Formula	Case	Theory	Remark	Core-level N 1s binding-energy shift (relative to N bonded to 2 H and C in gaseous aniline, after adding the adsorbate-free surface's work function) [eV]
bare Ru(0001)	N atom (bonded to 2 H and C, and to Ru of the surface) of intact adsorbed aniline, coverage 0.99 per nm²	PBEsol ΔSCF on r2SCAN+rVV10 geometries	not checked against measurements	0.39